Calculated properties

The P–F complex (P(Si)–F(i)) in 4H-SiC (space group No. 186) (4H polytype, charge +1, spin 1/2, on the quasi-cubic site of Si, about C1 symmetry, nucleus: Si with 4 C at 1.86 to 1.90 Å, 1.9 Å from the atom with the most spin) was studied in PBEsol on HSE06 geometries (remark: this charge is never the stable one), where its Voronoi spin population of the atom equals 0.003 electrons.
Within TASK on r2SCAN geometries, AlAs (F-43m) with Mg on 1.56% of the Al sites (3.4×10²⁰ cm⁻³) (periodic array of neutral dopants, at the undoped r2SCAN lattice, no spin-orbit coupling) (remark: the same calculation in HSE06 missed its lab check) is found to have a computed dopant-induced band-gap change ΔE_g between host-derived band edges of -0.032 eV.